According to r2SCAN+rVV10, a vacuum-separated HfO2 (100) slab containing 8 cation planes and constructed from the tetragonal structure (space group P42/nmc) (indexed to lattice parameters 3.6, 3.6 and 5.2 Å, peroxo groups on both faces, from 1 added O per 37 Å² cell on each) (remark: not checked against measurements; it may have no barrier to the lower form; rough, as the bare film leaves this phase; only metastable) has a ΔE_rxn for bare film + O2 → surface peroxide, per O added (negative if exothermic) of 0.703 eV.